DFT results

Q: What does r2SCAN meta-GGA give for cubic GaNi$_2$Mg [Pm$\bar{3}$m, #221]?
A: The density of states within about 0.4 eV of the Fermi level is 0.531 states/eV per atom.

Q: What does DFT-LDA give for monoclinic Zr$_2$SOH$_2$Br$_2$ [Pm, #6]?
A: The energy of formation is -1.76 eV/atom.

Task: estimate the SCAN result for orthorhombic GaIn$_5$As$_4$Sb$_2$ [Pmm2, #25] (remark: doubtful: it includes the strain energy of another functional's geometry).
Answer: energy of formation -0.25 eV/atom

Task: estimate the r2SCAN meta-GGA result for tetragonal Pd$_2$YP$_2$ [P4/nmm, #129].
Answer: volume 17.0 Å³/atom